{"formula": "Ta2NiAs", "sg": "P21/m, no. 11", "case": "biaxial ε∥ = +1%, (100) plane", "xc": "r²SCAN", "distance from tantalum to the furthest atom in its first coordination sphere [Å]": 3.140, "strain perpendicular to the (100) plane [%]": -0.998}
{"formula": "TaVIr10", "sg": "Imm2", "case": "+1.2% biaxial strain in the (001) plane", "xc": "r²SCAN", "distance from tantalum to the furthest atom in its first coordination sphere [Å]": 2.818, "strain perpendicular to the (001) plane [%]": -0.912}
{"formula": "TaNiPt", "sg": "C2/m, no. 12", "case": "at 4.5 gigapascals", "xc": "r²SCAN", "distance from tantalum to the furthest atom in its first coordination sphere [Å]": 2.808, "relative change in volume ΔV/V0 [%]": -1.782}
{"formula": "Ta9Cu", "sg": "Cmmm, no. 65", "xc": "r²SCAN", "distance from tantalum to the furthest atom in its first coordination sphere [Å]": 3.352}
{"formula": "fergusonite lutetium tantalate", "sg": "C2/c, no. 15", "case": "biaxial ε∥ = +2%, (100) plane", "xc": "HSE06", "distance from tantalum to the furthest atom in its first coordination sphere [Å]": 1.943, "strain perpendicular to the (100) plane [%]": -1.279}
{"formula": "HfTa2C", "sg": "Cmmm, no. 65", "case": "+3% [100] uniaxial strain", "xc": "r²SCAN", "distance from tantalum to the furthest atom in its first coordination sphere [Å]": 2.134, "⟨ε⊥⟩ [%]": -0.572}
{"formula": "ordered Ta0.3Nb0.7", "sg": "C2/m, no. 12", "case": "biaxial ε∥ = -0.5%, (010) plane", "xc": "r²SCAN", "distance from tantalum to the furthest atom in its first coordination sphere [Å]": 2.891, "strain perpendicular to the (010) plane [%]": 0.626}
{"formula": "B-tantalum pentoxide", "sg": "C2/c, no. 15", "case": "+1.5% [100] uniaxial strain", "xc": "HSE06", "distance from tantalum to the furthest atom in its first coordination sphere [Å]": 2.152, "⟨ε⊥⟩ [%]": -0.434}